When BaAl$_4$ [I4/mmm] (biaxial ε$_∥$ = +4.5%, (001) plane) is calculated with PBEsol, the mean density of states in a window of roughly ±0.2 eV centred on E$_F$ is 0.342 states/eV per atom.

We ran PBE on C15 TaCo$_2$ [Fd$\bar{3}$m] (remark: doubtful: the average over energy may be far from the value at the Fermi level itself, and can even change the other way) and found that its mean density of states in a window of roughly ±0.2 eV centred on E$_F$ is 1.419 states/eV per atom and its spin polarisation near the Fermi level is -22.36 %.

We ran PBEsol on VTaNbC$_3$ [P3m1] and found that its mean density of states in a window of roughly ±0.2 eV centred on E$_F$ is 0.408 states/eV per atom, its directionally averaged bare plasma frequency is 5.369 eV, its ab-plane unscreened plasma frequency is 5.418 eV, its Drude plasma frequency for light polarized along c is 5.270 eV, its ρ$_{0λ}$ averaged over transport directions is 9.225 10⁻¹⁶ Ω m² and its resistivity–mean free path product in the basal plane is 8.985 10⁻¹⁶ Ω m².

When AlB2-type ZrB$_2$ is calculated with PBE, the mean density of states in a window of roughly ±0.2 eV centred on E$_F$ is 0.105 states/eV per atom.